Computed values

compound & space group & case & theory & remark & result \\
\hline
reaction of adsorbed Si$_{2}$H$_{6}$ with adsorbed Cl to give adsorbed SiH$_{3}$SiH$_{2}$ and HCl on silicon-terminated PtSi(011) (lattice constants b < a < c) & - & - & harmonic transition-state theory on RPBE//rev-vdW-DF2 & only an estimate, as no saddle converged & log10 of the forward rate constant in s⁻¹ (200 °C, per site at unit coverages) 3.1; log10 of the forward rate constant in s⁻¹ (300 °C, per site at unit coverages) 4.6; log10 of the forward rate constant in s⁻¹ (400 °C, per site at unit coverages) 5.7; log10 of the backward rate constant in s⁻¹ (300 °C, per site at unit coverages) 9.4 \\
Cu self-adatom at a close-packed step on Cu(100), Mg impurities filling alternate edge positions & - & - & GGA-PBEsol & the adatom is metastable, as it's lower once it enters or rearranges the surface; the added element's arrangement is assumed & energy at the step's foot relative to the terrace -0.542 eV \\
aqueous SiH(GeH$_{3}$)(SiH$_{3}$)-GeH$_{3}$ + HF$_{2}$⁻ reaction (Si–Ge cleavage, SiGe cluster model) & - & associative attack at 1 molar etchant, with 3 more water molecules included explicitly & LC-ωPBE-D3(BJ)/SMD//B3LYP-D4 & this method missed its lab check & Gibbs energy of the reactant complex relative to the separated reactants (25 °C) 31.3 kJ/mol; Gibbs energy of the first transition state relative to the separated reactants (Si-F forms, 25 °C) 70.3 kJ/mol; Gibbs energy of the first intermediate relative to the separated reactants (adduct, 25 °C) 71.3 kJ/mol; Gibbs energy of the second intermediate relative to the separated reactants (with the bond broken and a new group on the center, 25 °C) 112.6 kJ/mol; Gibbs energy of the third transition state relative to the separated reactants (2 H transfers, 25 °C) 113.1 kJ/mol; Gibbs energy of the product complex relative to the separated reactants (25 °C) -19.3 kJ/mol \\
F$_{2}$ on O-terminated TiN(111), with 1 ML O in the next-layer N sites and 1/3 of the O atoms capped by H & - & coverage 1.08 per nm², reacted: split into 2 × F (on Ti), 1 F-F bond opened & RPBE & an idealized termination & shortest bond from adsorbate F to surface Ti 1.82 Å \\
BN & F-43m & vacancy of B next to a vacancy of N, charge +1, spin 1/2, about Cs symmetry, nucleus: B with 4 N at 1.50 to 1.60 Å, 3.04 Å from the atom with the most spin, mean of 2 alike & r²SCAN on HSE06 geometries & - & quadrupole coupling eQVzz/h of ¹¹B -1.00 MHz; net spin on the atom (in its Voronoi cell) -0.002 electrons \\
bare (0001)-oriented ruthenium surface & - & O atom (bonded to 3 Ru of the surface; one of 2 alike) of reacted O2 (split into 2 × O (on Ru)), adsorbate coverage of 0.99 per nm² & r²SCAN ΔSCF on r²SCAN+rVV10 geometries & other products may be lower & core-level O 1s binding energy (from the Fermi level, calibrated to one measured line) 530.15 eV \\
amorphous In-Zn-O with In:Zn = 1:1 & - & O atom (bonded to 1 In and 3 Zn; 3.27 Å from the defect) at an O vacancy holding one H (charge +1; as H on metal; the missing O was bonded to 4 In; nearest metals In at 2.1 Å, In at 2.2 Å, In at 2.2 Å, In at 2.4 Å and Zn at 3.5 Å) & LAK on r²SCAN geometries & such values missed their lab check; a learned potential made the glass & quadrupole coupling C_Q of ¹⁷O -3.61 MHz \\
MoO(NH)(OH)(a) + H(a) → MoO(NH)(a) + H$_{2}$O(a) step on a β-Mo$_{2}$N(001) slab with both Mo and N in the terminating layer & - & - & RPBE//rev-vdW-DF2 & - & activation barrier from the separately adsorbed reactants 1.31 eV \\
Al(dmap)(CH3) adsorbed on Ni(111) & - & dmap: 1-dimethylamino-2-propoxide & rev-vdW-DF2 & - & net Bader charge on the adsorbate 0.63 e; work function change on adsorption (one adsorbate per 0.85 nm²) -1.88 eV; highest harmonic wavenumber of the adsorbate 3061 cm-1 \\
aqueous [Ga(C3H4N2)(H2O)5]³⁺ & - & octahedral, singlet, ligand bound by 1 ring N, protonated at ring N; ligand, in any protonation state: pyrazole & B3LYP-D4/C-PCM with 12 explicit outer waters & - & mean bond length from Ga to the ligand's ring N 2.035 Å; mean bond length from Ga to water 2.010 Å; number of hydrogen bonds donated to the outer waters 11; number of hydrogen bonds accepted from the outer waters 0.00 \\
amorphous In-Zn oxide (In:Zn = 2:1) & - & O atom (bonded to 3 In and 1 Zn; 2.93 Å from the defect) at an O vacancy (charge 0; the missing O was bonded to 3 In; nearest metals In at 1.4 Å, In at 2.1 Å, In at 2.4 Å, In at 3.3 Å and In at 3.3 Å) & r²SCAN & not checked against measurements; a learned potential made the glass; with the core hole its sign may differ & initial-state O 1s binding-energy shift (relative to its element's mean in the defect-free film) 0.63 eV; initial-state O 1s binding-energy shift (relative to the same atom without the defect) -0.09 eV \\
W (110), bare & - & reaction HfCp(NMe2)3 → C11H22HfN3* + H* (by C-H scission; HfCp(NMe2)3 = (cyclopentadienyl)tris(dimethylamido)hafnium) at a full inhibitor layer of ethanol (bound by EtOH → C2H5O* + ½ H2; 6.7 per nm²), less one molecule per cell,, 1.48 nm² supercell & rev-vdW-DF2//r²SCAN+rVV10 & not checked against measurements; a product has no bond to the surface, and might desorb; the inhibitors move aside, over an unknown barrier; the reference layer relaxed to a lower form & reaction energy (from the separated reactants to the adsorbed products) 0.65 eV \\
CCHC adsorbed on Si-terminated TiSi(210) (axes b < c < a) & - & - & rev-vdW-DF2 & - & net Bader charge on the adsorbate -2.22 e; work function change on adsorption (one adsorbate per 0.97 nm²) -0.04 eV; highest harmonic wavenumber of the adsorbate 2996 cm-1 \\
β-Si$_{3}$N$_{4}$(0001) with 6.0 NH$_{2}$/nm² and 6.0 NH/nm² & - & band of the N-H stretch of hydrogen-bonded NH bonded to two Si (one mode per cell) at the reacting site after the step N-H* + SiH3(NiPr2) → N-SiH3* + HNiPr2, cell area 1.5 nm² & GGA-PBEsol & not checked against measurements; the product may have lower forms & infrared intensity (per cell, field normal to the surface) 46 km/mol \\
an S vacancy with added 2 F near the interface of amorphous SiO2 on monolayer MoS2 & - & 1.5 Å into the monolayer MoS2 from interface 1 & HSE06+D3(BJ) & one site in one model; a nearby site is lower; a lower state of another sort isn't counted; includes a wider rearrangement of the stack; not checked against measurements & binding energy (positive if bound) relative to 2 free F atoms (charge -2 before and after) 7.39 eV \\
porous organosilicate glass (SiCOH) with a CH3:Si ratio of 2:3 (Si$_{27}$C$_{18}$O$_{45}$H$_{54}$ model) & - & reaction Si-CH3 + H2 → Si-H + CH4 of one molecule with one Si-CH3 bond, representative scissile bond of 1.84 Å, attacked Si center bearing 3 O and 1 C, departing C bearing 3 H and 1 Si, angled 111°, 111° and 112° from that bond & r²SCAN+rVV10 & not checked against measurements; the glass is a bond-switching model & energy of the molecule beside the bond before it reacts (relative to the free gas and the empty glass) -0.04 eV \\